Computed values

A Ga atom (bonded to 4 O; 2.97 Å from the defect) at interstitial H (charge +1; as a hydroxyl; nearest metals Zn at 2.5 Å, In at 2.5 Å, Ga at 2.5 Å, Zn at 2.6 Å and In at 2.7 Å) in amorphous In-Ga-Zn oxide (In:Ga:Zn = 1:3:2) was studied in HSE06 on r²SCAN geometries (remark: such values missed their lab check; a learned potential made the glass), where its ⁷¹Ga QCC (C_Q) equals 27.3 MHz.

Within LAK on r²SCAN geometries, a Ga atom (bonded to 5 O; 3.26 Å from the defect) at interstitial H (charge -1; as a hydroxyl; nearest metals Zn at 2.4 Å, Ga at 2.5 Å, In at 2.6 Å, In at 2.7 Å and Zn at 3.0 Å) in amorphous InGaZnO4 (cooled at 3 K/ps) (remark: such values missed their lab check; a learned potential made the glass; it may ionize in a larger cell; metals trap two of the electrons, and in HSE06 such forms are almost never as stable as charge +1; includes a lasting rearrangement of the glass) is found to have a ⁷¹Ga QCC (C_Q) of -19.7 MHz.

A Ga atom (bonded to 5 O at 1.81 to 2.12 Å) in amorphous In-Ga-O with In:Ga = 3:1 (pristine, quenched model 1) was studied in r²SCAN (remark: such values missed their lab check; a learned potential made the glass; the sign means little, as η is near 1), where its ⁷¹Ga QCC (C_Q) equals -19.5 MHz and its EFG asymmetry parameter η equals 0.90.

Within LAK on r²SCAN geometries, a Ga atom (bonded to 4 O; 2.80 Å from the defect) at interstitial H (charge +1; as a hydroxyl; nearest metals Ga at 2.3 Å, Ga at 2.6 Å, Ga at 2.7 Å, Ga at 2.8 Å and Ga at 2.9 Å) in Ga2O3 in the amorphous state (remark: such values missed their lab check; a learned potential made the glass; includes a lasting rearrangement of the glass) is found to have a ⁷¹Ga QCC (C_Q) of -21.9 MHz.